Crystal & System & Method & Remark & Dissolution energy of rutile TiO2 with displaced host cations forming monoclinic HfO2 [eV per Ti] & Vacuum-level step change ΔΔE_vac (doped minus undoped, dopant side minus opposite side) [eV] \\
\hline
a free-standing (001) film of 6 cation layers cut from monoclinic (P21/c) HfO2 & 2×1 cell, bare, doped with 1 Ti for Hf per 53 Å² cell, dopants in the outermost cation layer & LDA on r2SCAN+rVV10 geometries & not checked against measurements & -0.285 & 0.03 \\